| compound | symmetry | case | theory | result |
|---|---|---|---|---|
| (001) Tb$_{2}$W$_{2}$Si$_{2}$C surface | #12 | - | RPBE | adsorption energy of atomic hydrogen at the GGA-RPBE level -0.67 eV; adsorption energy of atomic nitrogen at the GGA-RPBE level -0.78 eV; RPBE adsorption energy of H relative to that of N 0.10 eV |
| (100) Ag$_{3}$Te$_{2}$S surface | #63 | - | RPBE | adsorption energy of atomic hydrogen at the GGA-RPBE level -0.30 eV; adsorption energy of atomic sulfur at the GGA-RPBE level 0.60 eV; RPBE adsorption energy of H relative to that of S -0.90 eV |
| (001) NpSe$_{2}$ surface | #129 | - | RPBE | adsorption energy of atomic hydrogen at the GGA-RPBE level 1.29 eV; RPBE-calculated adsorption energy E$_{ads}$ for CO -0.25 eV; RPBE-calculated ΔE$_{ads}$(H) − ΔE$_{ads}$(CO) 1.55 eV |
| (210) LaPtZn surface | #62 | - | RPBE | adsorption energy of atomic hydrogen at the GGA-RPBE level -0.19 eV |
| (001) La$_{3}$Co$_{4}$Ge$_{2}$Si$_{2}$ surface | #139 | - | RPBE | adsorption energy of atomic hydrogen at the GGA-RPBE level -0.25 eV; adsorption energy of atomic nitrogen at the GGA-RPBE level -0.50 eV; RPBE adsorption energy of H relative to that of N 0.25 eV |
| (0001) Mg$_{2}$PtSi surface | #194 | - | RPBE | adsorption energy of atomic hydrogen at the GGA-RPBE level -0.39 eV; RPBE-calculated adsorption energy E$_{ads}$ for CO -0.83 eV; RPBE-calculated ΔE$_{ads}$(H) − ΔE$_{ads}$(CO) 0.44 eV |
| Cu6ZnAl | Fm-3m | (111) surface | RPBE | adsorption energy of atomic hydrogen at the GGA-RPBE level -0.09 eV; RPBE-calculated adsorption energy E$_{ads}$ for CH$_{3}$ 1.03 eV; RPBE-calculated ΔE$_{ads}$(H) − ΔE$_{ads}$(CH$_{3}$) -1.11 eV |
| Ir3In2GaB | Amm2 | (001) surface | RPBE | adsorption energy of atomic hydrogen at the GGA-RPBE level -0.38 eV |